DFT results

- amorphous oxide with a metal composition of In:Ga:Zn = 2:1:1, O atom (bonded to 1 In, 1 Ga and 2 Zn; 2.97 Å from the defect) at an O vacancy holding two H (charge +2; as one H on metal and a hydroxyl; the missing O was bonded to 4 In; nearest metals In at 2.0 Å, In at 2.3 Å, In at 2.4 Å, In at 2.7 Å and In at 3.6 Å): LAK on r²SCAN geometries (remark: such values missed their lab check; a learned potential made the glass) nuclear quadrupole coupling constant C_Q of ¹⁷O 2.82 MHz
- hexagonal elemental ruthenium (11-26) surface [P6_3/mmc], off-cut from (0001), not reconstructed: DFT-PBEsol (remark: not checked against measurements) WF 4.5 eV [measured: Ru (hcp, P63/mmc): work function = 4.71 eV (298 K)]
- gaseous Al(acac), name: (acetylacetonato)aluminium: B2GP-PLYP-D3(BJ)//ωB97X-D3(BJ) (remark: not checked against measurements) vertical ionization potential 7.18 eV, adiabatic ionization potential 6.68 eV, EA_v 0.19 eV, electron affinity (adiabatic) 0.58 eV, vertical detachment energy of the anion 0.90 eV
- gas-phase reaction SiMe3(OMe) + H2O → SiMe3(OH) + MeOH: ωB97M(2)//PBE0-D3(BJ) (remark: not checked against measurements) reaction enthalpy at 298 K 4.7 kJ mol⁻¹